First-principles data

compound & symmetry & system & method & remark & result \\
\hline
amorphous Ga-Zn oxide (Ga:Zn = 1:2) & - & Zn atom (bonded to 4 O; 2.55 Å from the defect) at interstitial H (charge +1; as a hydroxyl; nearest metals Zn at 2.2 Å, Ga at 2.5 Å, Zn at 2.5 Å, Zn at 2.9 Å and Ga at 3.0 Å) & r2SCAN meta-GGA & not checked against measurements; a learned potential made the glass; without the cell's charged background, about 0.2 eV higher per unit of positive charge; with the core hole its sign may differ & Zn 1s binding energy shift in the initial-state approximation, relative to the Zn mean in the pristine film 0.34 eV; initial-state chemical shift of the Zn 1s XPS binding energy from the same atom's defect-free value 0.46 eV \\
polar orthorhombic (Pca21) HfO2 with Li on 6.25% of the cation sites and compensating vacancies on 4.69% of the O sites & - & stress-free, one quasi-random Hf30Li2O61 cell, uniform polarization reversal with oxygen crossing the cation planes, through Pbcm & r2SCAN+rVV10 & - & volume per cation at the transition state 32.76 Å^3; calculated band-gap energy (at the transition state) 3.91 eV \\
NbCp adsorbed on Si-terminated NbSi2(10-12) precovered with 15.6 Si per nm² & - & 1.53 nm² cell & rev-vdW-DF2 & this method missed its lab check on clean surfaces; the layer is metastable & E$_{form}$ (ref. Nb(s), CH$_4$(g), H$_2$(g)) 3.47 eV; change in E$_{ads}$ with respect to the pristine surface (positive = less strongly bound) 0.20 eV \\
surface reaction SiHCl$_3$* → SiCl$_3$* + H* over NiSi(111) (Ni/Si termination) at a Me-amd coverage of 1.9 per nm² & - & 1.54 nm² cell, Me-amd: N,N'-dimethylacetamidinate & rev-vdW-DF2 & the layer rearranges into a higher form than its reference, and a lower one may exist; the search may have missed a lower arrangement of the layer & Si–H distance in the transition state, breaking bond 1.55 Å; abs(ν$_{imag}$) at the TS, rigid slab 94 cm⁻¹; net QTAIM charge on the adsorbate in the transition state -0.25 e; ZPE difference between transition state and initial state -0.05 eV \\
alpha-quartz silicon dioxide & P3$_2$21, #154 & (Zr$_{\mathrm{Si}}$ + V$_{\mathrm{Si}}$) complex, net spin 0 μB at charge -2 and 1 μB at charge -3, in a metastable form at charge -2 & DD-r2SCAN & it has rearranged away from the named sites; the same atoms are lower as another defect; a lower electronic state was found; one charge is never the lowest (negative U); an unsure charge correction; other motions may carry the capture; one vibration describes it poorly; such barriers missed their lab check, and real ones can be far lower & Marcus barrier for valence-band hole capture by the -3 charge state 0.14 eV \\
surface reaction CH$_3$OH(ads) → CH$_2$OH(ads) + H(ads) on Cp-covered Mo(321) (2.4 Cp nm⁻²) & - & 1.67 nm² cell & harmonic transition-state theory on RPBE//rev-vdW-DF2 & the layer has a lower arrangement that the search missed; the reactant is unbound in this method, so this means little & 200 °C forward rate constant, log10(k/s⁻¹) 1.6; 300 °C forward rate constant, log10(k/s⁻¹) 3.4; 400 °C forward rate constant, log10(k/s⁻¹) 4.7 \\
wurtzite cadmium(II) sulfide & - & Er$_{\mathrm{Cd}}$ center, in the growth that favours it most, with chemical potentials relative to the elements of -3.6 eV for Er and 0 eV for Cd & r2SCAN+rVV10 with HSE06 band edges & the guest's 4f shell is frozen; not checked against measurements & charge-state +1 formation energy (E$_F$ at the VB maximum) -0.85 eV; defect formation energy E^f for a mid-gap Fermi level 0.26 eV \\
amorphous gallium zinc oxide with an atomic Ga:Zn ratio of 2:1 & - & O atom (bonded to 2 Ga and 1 Zn; 2.78 Å from the defect) at an O vacancy holding one H (charge +1; as H on metal; the missing O was bonded to 2 Ga and 1 Zn; nearest metals Ga at 1.8 Å, Zn at 2.1 Å, Ga at 2.7 Å, Ga at 3.6 Å and Ga at 3.6 Å) & LAK on r2SCAN geometries & such values missed their lab check; a learned potential made the glass & electric quadrupole coupling constant C_Q of the O-17 nucleus 5.16 MHz \\
an extra Pd atom in amorphous InGaZnO4 & - & charge +2, mean over cells' lowest sites & r2SCAN meta-GGA & a learned potential made the glass & net Bader charge of Pd 0.85 e; N↑ − N↓ 0.0 μB \\
ZrO$_2$:N,Cl in the polar Pca21 orthorhombic phase, 1.56% N and 1.56% Cl anion-site substitution & - & stress-free, Zr32O62NCl cell & r2SCAN+rVV10 & - & cell volume per cation 34.24 Å^3; mean polar displacement of the anions from their fluorite sites 0.295 Å \\
electron attachment to isolated Ge(OH)(Me-amd) followed by cleavage to neutral Ge(OH) and the Me-amd⁻ anion & - & Me-amd: N,N'-dimethylacetamidinato & CCSD(T)//ωB97X-D3(BJ) & not checked against measurements & thermodynamic threshold energy at 0 K 1.97 eV \\
amorphous In-Ga-Zn oxide (In:Ga:Zn = 3:1:1) & - & Zn atom (bonded to 4 O; 3.33 Å from the defect) at an O vacancy holding one H (charge -1; as H on metal; the missing O was bonded to 4 In; nearest metals In at 2.1 Å, In at 2.1 Å, In at 2.5 Å, In at 2.6 Å and In at 2.8 Å) & r2SCAN meta-GGA & not checked against measurements; a learned potential made the glass; it may ionize in a larger cell; metals trap two of the electrons, and in HSE06 such forms are almost never as stable as charge +1; without the cell's charged background, about 0.2 eV higher per unit of positive charge; with the core hole its sign may differ & Zn 1s binding energy shift in the initial-state approximation, relative to the Zn mean in the pristine film -0.14 eV; initial-state chemical shift of the Zn 1s XPS binding energy from the same atom's defect-free value -0.04 eV \\
Sn atom dissolved interstitially in amorphous Si$_2$N$_2$O & - & mean over cells' lowest sites & PBEsol on r2SCAN geometries & not checked against measurements; a learned potential made the glass; the guest binds to a flaw of the glass in some cells & transition level ε(2+/0) measured from the VBM 0.97 eV \\
the reaction SiH3N(CH3)2* → N(CH3)2* + SiH3* on Si-terminated C54-TiSi2(111) precovered with 1.7 C6H6 per nm² & - & 1.82 nm² cell & rev-vdW-DF2 & the barrier may be too high, as the path starts above the reactants' lowest state & N–Si distance in the transition state, breaking bond 2.42 Å; abs(ν$_{imag}$) at the TS, rigid slab 69 cm⁻¹; net QTAIM charge on the adsorbate in the transition state -0.79 e; ZPE difference between transition state and initial state 0.00 eV \\
(2×2) phase of fcc-site O on Pt(111) at 1/4 ML coverage & - & O atom (in C9H9O3Ru; bonded to C; O-C 1.17 Å; one of 2 alike) of the adsorbed product of the step Ru(dmbd)(CO)3 → C9H9O3Ru* + H* (Ru(dmbd)(CO)3 dissociates at a C-H bond of one of the diene's methyls; dmbd = 2,3-dimethylbutadiene), coverage 0.94 per nm² & RPBE ΔSCF on r2SCAN+rVV10 geometries & its lab check passed, but had no case like this; the program warned about the relaxation's electronic state; the product may have lower forms & O 1s binding energy (referenced to the Fermi level, calibrated to one measured line) 530.98 eV \\
amorphous indium gallium oxide with an atomic In:Ga ratio of 1:1 & - & In atom (bonded to 5 O; 3.99 Å from the defect) at interstitial H (charge -1; as H on metal; nearest metals Ga at 1.5 Å, In at 2.0 Å, In at 2.8 Å, Ga at 3.1 Å and In at 3.5 Å) & r2SCAN meta-GGA & not checked against measurements; a learned potential made the glass; usually not the lowest form at this charge; without the cell's charged background, about 0.2 eV higher per unit of positive charge; with the core hole its sign may differ & In 1s binding energy shift in the initial-state approximation, relative to the In mean in the pristine film 0.04 eV; initial-state chemical shift of the In 1s XPS binding energy from the same atom's defect-free value 0.03 eV \\
the reaction AlH(CH3)2* → AlH(CH3)* + CH3* on Al/Ni-terminated NiAl(110) precovered with 7.5 Cl per nm² & - & 0.94 nm² cell & rev-vdW-DF2 & this method missed its lab check on clean surfaces' barriers & reverse activation barrier from the separately adsorbed products 0.78 eV; energy of the activated complex relative to the reactant in the gas phase -1.29 eV; change in transition-state energy from the clean surface, with both energies relative to the gas 0.11 eV \\
gas-phase protolytic ligand exchange between TaI5 and (CH3)2NNH2 forming Ta(CH3N(CH3)NH)I4 and HI & - & - & r2SCAN-D4//ωB97X-D3(BJ) & the same calculation in ωB97M-V missed its lab check on activation energies & enthalpy of the singlet transition state for step 1 of 2 relative to the separated reactants at 298 K -8.5 kJ/mol \\
the reaction RhF6(g) + 3 Zn(C2H5)2(g) → Rh(s) + 3 ZnF2(g) + 3 C2H4(g) + 3 C2H6(g) & - & - & ωB97M(2) with measured sublimation enthalpies & the same calculation in ωB97M-V missed its lab check & ΔH_298K for the reaction -10.76 eV \\
zinc-blende GaAs & F-43m & O on As's site next to interstitial H, net spin 1 μB at charge +1 and 0 μB at charge 0, in a metastable form at charge 0 & DD-r2SCAN & one charge is never the lowest (negative U); it has rearranged away from the named sites; one vibration describes it poorly; from an extrapolated curve; such barriers missed their lab check, and real ones can be far lower & hole capture barrier E$_b$ (classical, CCD, initial charge state q = 0) 0.07 eV; Marcus barrier for valence-band hole capture by the 0 charge state 0.01 eV \\
titanium mononitride (TiN) & Fm$\bar{3}$m, #225 & atomic nitrogen adsorbed on the (100) surface, unreconstructed, with the step along [010], on the vicinal (501) surface with terraces 10.5 Å wide, one N per 8.4 Å of step & RPBE on rescaled PBEsol geometries & the same calculation in r2SCAN+rVV10 missed its lab check; a single point with large forces left, so relaxing it would change the energy & energetic preference for the best step site over the best terrace site (positive for accumulation at steps) 1.81 eV; ΔE$_{step}$ per unit step length (N, terrace → step) -212 meV/Å; log₁₀(θ$_{step}$/θ$_{terrace}$) for the most favorable step and terrace sites in the dilute Boltzmann limit at 25 °C 30.6; log₁₀(θ$_{step}$/θ$_{terrace}$) for the most favorable step and terrace sites in the dilute Boltzmann limit at 200 °C 19.3; log₁₀(θ$_{step}$/θ$_{terrace}$) for the most favorable step and terrace sites in the dilute Boltzmann limit at 400 °C 13.6 \\
amorphous indium gallium oxide with an atomic In:Ga ratio of 1:2 & - & O atom (of a hydroxyl; neighbours Ga at 1.87 Å (which has 4 O), In at 2.17 Å (6 O); H at 1.016 Å; 1.02 Å from the defect) at interstitial H (charge +1; as a hydroxyl; nearest metals Ga at 2.3 Å, In at 2.5 Å, Ga at 2.7 Å, Ga at 2.8 Å and In at 3.1 Å) & LAK with a full core hole on r2SCAN geometries & such values missed their lab check; a learned potential made the glass & shift in the O K-edge absorption threshold with respect to the same atom without the defect 1.84 eV; defect-induced shift of the same atom's O K-edge absorption centroid 1.05 eV \\
AlH3(N(CH3)3) adsorbed on Al-terminated D023-ZrAl3(110) & - & - & detailed balance with unit sticking on optB88-vdW//rev-vdW-DF2 & the same calculation in rev-vdW-DF2 missed its lab check on binding energies; some starts fell apart, so it may be short-lived & desorption rate constant at 200 °C, log10(k/s⁻¹) 0.4; desorption rate constant at 300 °C, log10(k/s⁻¹) 3.3; desorption rate constant at 400 °C, log10(k/s⁻¹) 5.4 \\
Si-Si bond oxidation by H$_2$O$_2$ with H$_3$O⁺ ions in aqueous solution, SiH$_2$(SiH$_3$)-SiH$_3$ cluster model of silicon & - & 3 further explicit waters, etchant at 1 mol/L, its parts already together, one-step oxidation & r2SCAN-D4/SMD//B3LYP-D4 & this method missed its lab check; another saddle is lower in this method & maximum Gibbs energy rise from the reactants or any minimum to a later transition state at 25 °C 95.9 kJ/mol; log10 of the per-bond transition state theory rate in s⁻¹ at 25 °C with 1 M preformed etchant complex -4.0 \\
titanium diboride (TiB$_2$) & P6/mmm, #191 & scandium diffusion via vacancies, on Ti's site, paired with a vacancy of Ti & r2SCAN meta-GGA & not checked against measurements; may not be converged with the cell's size & binding energy of the solute–vacancy pair (positive values mean binding) -0.14 eV \\
a shorted capacitor of polar (Pca21) ZrO2 (111) between Ru(0001) electrodes & - & 6 cation planes thick, hcp Ru strained to fit the film, abrupt single-domain model, polarization counted from cubic fluorite, polarized from bottom to top, with one O vacancy just under cation plane 3 from the bottom (by its place in the cubic fluorite), on a site that is threefold in the bulk, one per 46 Å², neutral cell & PBEsol with a finer k-mesh on r2SCAN+rVV10 geometries & not checked against measurements; includes a change in the film far from the defect & uncorrected energy cost of creating a vacancy, taking O$_2$ at 0 K as the reference state 5.75 eV \\
reactant complex of the gas-phase insertion WH2Cp2 + SiHCl → WH(SiH2Cl)Cp2 & - & singlet & r2SCAN-D4//ωB97X-D3(BJ) & not checked against measurements & H$_{rel}$ (298 K, separated reactants as zero) -92.8 kJ/mol \\
gaseous Cr(C2H4)(CO)5 & - & name: pentacarbonyl(ethylene)chromium & ωB97M-V//ωB97X-D3(BJ) & - & energy change of the cation on relaxation from the neutral geometry -0.39 eV \\
2H-MoSe2 (P63/mmc) with Ti on 4.17% of the Mo sites (6.7×10²⁰ cm⁻³) & - & bulk layered crystal, periodic array of neutral dopants, at the undoped r2SCAN+rVV10 lattice, no spin-orbit coupling & r2SCAN on r2SCAN+rVV10 geometries & the same calculation in HSE06 missed its lab check & plasma effective mass of holes (undoped host, rigid bands, same carrier density) 1.00 m_0; unscreened Drude plasma frequency of the pure host with equivalent rigid-band hole doping 1.36 eV \\
bare germanium (001) wafer surface, 2×1 reconstructed & - & reaction GeH3C4H9(g) → GeH2C4H9* + H* (dissociative adsorption) at neighbouring atoms of two dimers in one row (bare Ge and bare Ge), 2.56 nm² cell & RPBE//r2SCAN+rVV10 & not checked against measurements; a state with two lone dangling bonds may have a lower, spin-polarized form & overall reaction energy, from the separated reactants to the product -0.49 eV \\
reaction WH2Cp2(g) + 20 N2O(g) → W(s) + 10 CO2(g) + 6 H2(g) + 20 N2(g) & - & - & rev-vdW-DF2 & this method missed its lab check, putting depositions too far uphill & electronic energy of reaction -46.38 eV; reaction free energy at 200 °C with each gas at 1 bar -58.22 eV; reaction free energy at 300 °C with each gas at 1 bar -60.32 eV; reaction free energy at 400 °C with each gas at 1 bar -62.47 eV \\
MoF$_6$* + SiH$_3$* → MoF$_5$* + SiH$_3$F* on Mo$_5$Si$_3$(110) (Si termination) & - & - & harmonic transition-state theory on optB88-vdW//rev-vdW-DF2 & the same calculation in rev-vdW-DF2 missed its lab check on barriers; a lower path, on which other bonds change too, may exist; further bonds break past the saddle & lg(k$_f$/s⁻¹) at 200 °C, site-normalised, unit coverages -3.9; lg(k$_f$/s⁻¹) at 300 °C, site-normalised, unit coverages -0.9; lg(k$_f$/s⁻¹) at 400 °C, site-normalised, unit coverages 1.3; log10 of the reverse rate constant in s⁻¹ at 300 °C, per site at unit coverages -9.5 \\